First-principles data

| crystal | symmetry | case | theory | result |
|---|---|---|---|---|
| rhombohedral In$_{3}$GaAs$_{4}$ | R3m | - | GGA-PBE | volume 28 Å3/atom |
| hexagonal TiCoSi | P-62m | +2% uniaxial deformation along [1-100] | PET-OMat-S (machine-learned potential) | strain energy 3.229 meV per atom; uniaxial normal stress (compression negative) 3.965 GPa |